Calculated properties

According to DFT-r2SCAN, Fe3Y4C3 in Pm-3n has a density of 4.92 g/cm^3, an E_hull (compound itself excluded from the hull) of 79 meV per atom, a cohesive energy of 5.56 eV per atom and an electronic DOS g(EF) of 0.50 per eV per atom. According to DFT-r2SCAN, CaVO5S in P-1 has a density of 3.45 g/cm^3 and a cohesive energy of 5.27 eV per atom. According to DFT-PBEsol, Fe2NbP2 in I4/mmm has a density of 7.44 g/cm^3 and an electronic DOS g(EF) of 0.40 per eV per atom. According to DFT-r2SCAN, Li7Si2B3O12 in P-4 has a density of 2.73 g/cm^3, an E_hull (compound itself excluded from the hull) of 41 meV per atom and a cohesive energy of 5.65 eV per atom. At the DFT-PBE level, NbTiSb in I4/mmm shows a density of 7.38 g/cm^3, an E_hull (compound itself excluded from the hull) of 21 meV per atom, a cohesive energy of 5.37 eV per atom and an electronic DOS g(EF) of 0.75 per eV per atom. According to r²SCAN+U, VPdSiO5 in Cmme has a density of 4.70 g/cm^3 and an E_hull (compound itself excluded from the hull) of 116 meV per atom. According to DFT-r2SCAN, PtK2P2 in Cmcm has a density of 4.21 g/cm^3, an E_hull (compound itself excluded from the hull) of 20 meV per atom and a cohesive energy of 3.49 eV per atom. According to DFT-r2SCAN, Cs2PdC2 in P-3m1 has a density of 4.46 g/cm^3, an E_hull (compound itself excluded from the hull) of -18 meV per atom and a cohesive energy of 4.19 eV per atom. According to DFT-r2SCAN, Mn4Os in I4/m has a density of 9.82 g/cm^3, a cohesive energy of 4.27 eV per atom and an electronic DOS g(EF) of 0.57 per eV per atom. At the vdW-DF3-opt2 level, RaPtO3 in C2/m shows a density of 9.70 g/cm^3. According to rev-vdW-DF2, CuSiO3 in C2/c has a density of 4.43 g/cm^3 and an E_hull (compound itself excluded from the hull) of 119 meV per atom. At the r²SCAN+rVV10 level, Ni4RbO8 in Cmcm shows a density of 4.09 g/cm^3, an E_hull (compound itself excluded from the hull) of 1 meV per atom, a cohesive energy of 4.49 eV per atom and an electronic DOS g(EF) of 0.15 per eV per atom. At the DFT-r2SCAN level, Ga4Zn4Cd2Sr3Ge2 in I4/mmm shows a density of 6.14 g/cm^3, an E_hull (compound itself excluded from the hull) of 12 meV per atom, a cohesive energy of 2.59 eV per atom and an electronic DOS g(EF) of 0.27 per eV per atom. At the DFT-r2SCAN level, USb2O6 in C2/m shows a density of 6.96 g/cm^3, an E_hull (compound itself excluded from the hull) of 10 meV per atom and a cohesive energy of 5.32 eV per atom. At the r²SCAN+D4 level, PH2F3 in Cm shows a density of 2.04 g/cm^3. According to DFT-r2SCAN, BeMnGe in P63/mmc has a density of 5.88 g/cm^3, an E_hull (compound itself excluded from the hull) of 169 meV per atom, a cohesive energy of 3.64 eV per atom and an electronic DOS g(EF) of 0.18 per eV per atom.